Q: What does HSE give for a Mn_Hf center in ordered Hf0.5Zr0.5O2 (space group No. 7) (polar orthorhombic phase, Hf and Zr in alternate (001) planes, charge +1, spin 2, about C1 symmetry, nucleus: O with 1 Mn at 1.90 Å, 1 Hf at 2.10 Å and 1 Zr at 2.26 Å, 1.9 Å from the atom with the most spin) (remark: a state with opposed spins is lower; the ground state is unsure)?
A: The principal component of A(¹⁷O) with the smallest absolute value is -0.50 MHz, the oxygen-17 hyperfine interaction tensor eigenvalue with the middle absolute value is 5.31 MHz, the ¹⁷O HFC principal value Aii (greatest in magnitude) is -23.0 MHz and the core-polarization contribution to the ¹⁷O isotropic hyperfine coupling constant is 5.29 MHz.

Task: estimate the HSE result for the Sc_Hf–Y_Hf complex in monoclinic HfO2 (charge -1, spin 1/2, about C1 symmetry, nucleus: O with 3 Hf at 2.04 to 2.18 Å, 2.7 Å from the atom with the most spin) (remark: this charge is never the stable one).
Answer: principal component of A(¹⁷O) with the smallest absolute value -1.19 MHz, oxygen-17 hyperfine interaction tensor eigenvalue with the middle absolute value -1.61 MHz, ¹⁷O HFC principal value Aii (greatest in magnitude) -28.2 MHz and core-polarization contribution to the ¹⁷O isotropic hyperfine coupling constant 7.46 MHz

Task: estimate the HSE result for the Ca_Ga–In_Ga complex in monoclinic Ga2O3 (charge +1, spin 1, on the Ga site with 6 O at a mean 2.00 Å and the Ga site with 6 O at a mean 2.00 Å, about C1 symmetry, nucleus: O with 2 Ga at 1.91 to 2.08 Å and 1 Ca at 2.32 Å, with the most spin).
Answer: principal component of A(¹⁷O) with the smallest absolute value 35.2 MHz, oxygen-17 hyperfine interaction tensor eigenvalue with the middle absolute value 36.6 MHz, ¹⁷O HFC principal value Aii (greatest in magnitude) -154 MHz and core-polarization contribution to the ¹⁷O isotropic hyperfine coupling constant 53.8 MHz

Task: estimate the HSE result for the Cl_O–Nb_Zr complex in monoclinic ZrO2 (charge 0, spin 1, on the O site with 3 Zr at a mean 2.09 Å, about C1 symmetry, nucleus: O with 2 Zr at 2.04 to 2.08 Å and 1 Nb at 2.16 Å, 2.16 Å from the atom with the most spin).
Answer: principal component of A(¹⁷O) with the smallest absolute value -0.36 MHz, oxygen-17 hyperfine interaction tensor eigenvalue with the middle absolute value 2.48 MHz, ¹⁷O HFC principal value Aii (greatest in magnitude) 5.18 MHz and core-polarization contribution to the ¹⁷O isotropic hyperfine coupling constant 0.86 MHz

Task: estimate the HSE result for the C_Al–Vac_Al complex in α-Al2O3 (charge +1, spin 3/2, about C1 symmetry, nucleus: O with 4 Al at 1.87 to 2.01 Å, 10.32 Å from the atom with the most spin) (remark: a state with opposed spins is lower; the ground state is unsure).
Answer: principal component of A(¹⁷O) with the smallest absolute value -1.11 MHz, oxygen-17 hyperfine interaction tensor eigenvalue with the middle absolute value -1.15 MHz, ¹⁷O HFC principal value Aii (greatest in magnitude) -24.1 MHz and core-polarization contribution to the ¹⁷O isotropic hyperfine coupling constant 6.25 MHz